Calculated properties

DFT (r2SCAN) predicts that triclinic bikitaite (LiAlSi₂O₆·H₂O) has an αe of 2.25, an electron polaron stabilization energy of 187 meV, an electron polaron effective mass of 0.81 m0, a hole polaron coupling constant (Froehlich alpha) of 6.66 and a mean polar LO phonon energy of 81 meV.